| crystal | symmetry | measured | theory | result |
|---|---|---|---|---|
| CrB-type CaSi | - | density = 2.39 g/cm³ | r2SCAN | shear modulus 41.7 GPa; Young's modulus 101 GPa; Poisson ratio 0.20; density 2.39 g/cm³; hydrostatic bulk modulus 56.6 GPa; universal anisotropy index 0.14 |
| monoclinic Y<sub>2</sub>Co<sub>2</sub>SnGeC | Cm | - | r2SCAN | log moment slope with log volume 3.13; hydrostatic bulk modulus 105 GPa |
| cubic ThP<sub>2</sub>O<sub>7</sub> | - | - | r2SCAN | electron density of states mass 27 m_e; effective density of conduction states at 300 K 3.4e+21 per cm³; distance to the next conduction band 0.00 eV; hole mass 13 m_e; hole density of states mass 20 m_e; effective density of valence states at 300 K 2.3e+21 per cm³ |
| Se3S2 | Cc | - | r2SCAN+rVV10 | volume 32.5 Å³/atom |